Computed values

| compound | space group | case | lab value | method | remark | largest local spin magnetic moment μ_spin [μ_B] |
|---|---|---|---|---|---|---|
| Sr2MnO4 | I4/mmm | pressure: 6 GPa | Sr2MnO4 (K2NiF4 type, I4/mmm) at ambient pressure: ordered moment 2.42 μB (for Mn, along c, neutron diffraction) | r2SCAN+rVV10 | - | 2.720 |
| TiRuAl2 | Fm-3m | pressure: 4.5 GPa | - | r2SCAN | doubtful | 0.514 |